Simulation summary

With PBEsol on r2SCAN geometries, we obtain for dissolved Sn in NbN (space group P-6m2) (rich limits set by the pure elements or spontaneous vacancies, ignoring other compounds) (remark: the same calculation in r2SCAN missed its lab check; this route is in doubt) an equilibrium activation energy of diffusion by N vacancies, from its most stable site (Nb-rich) of 8.63 eV and an equilibrium activation energy of diffusion by N vacancies, from its most stable site (N-rich) of 16.61 eV.